According to r²SCAN+U, MnTc₂O₄ [#227] has a net magnetic moment μ of 0.1 μ_B/atom. According to r2SCAN, Cs₂ScTa₃O₁₀ [#8] has a net magnetic moment μ of 0.0 μ_B/atom. According to r²SCAN+rVV10, NaRu₄P₄ [#65] has a net magnetic moment μ of 0.0 μ_B/atom. At the r2SCAN level, TlYO₂Cl₂ [#59] shows a net magnetic moment μ of 0.0 μ_B/atom. According to r2SCAN, Rb₂LiAlF₆ [#146] has a net magnetic moment μ of 0.0 μ_B/atom. At the r2SCAN level, Cs₄Pb₂Sn₃ [#4] shows a net magnetic moment μ of 0.0 μ_B/atom. According to r2SCAN, Ti₂CO [#12] has a net magnetic moment μ of 0.0 μ_B/atom. According to r²SCAN+U+rVV10, LaAcNiO₄ [#107] has a net magnetic moment μ of 0.0 μ_B/atom. According to r²SCAN+D4, Pt₂SeBr₂ [#119] has a net magnetic moment μ of 0.0 μ_B/atom. According to r2SCAN, HoNiGe [#62] (remark: 4f moments left out) has a net magnetic moment μ of 0.0 μ_B/atom. According to r2SCAN, Ga₂(BO₃)F₃ [#18] has a net magnetic moment μ of 0.0 μ_B/atom. At the r²SCAN+U level, Sr₃MnNb₂O₉ [#150] shows a net magnetic moment μ of 0.0 μ_B/atom. According to r2SCAN, Ta₄C₂N [#166] has a net magnetic moment μ of 0.0 μ_B/atom. At the r²SCANh level, CuAlPN3 [P21] shows a net magnetic moment μ of 0.0 μ_B/atom. At the HSE06 level, KMn₄NCl₆ [#28] shows a net magnetic moment μ of 0.0 μ_B/atom. According to HSEsol, ordered Ba₀.₅Sr₀.₅I₂ [#10] has a net magnetic moment μ of 0.0 μ_B/atom.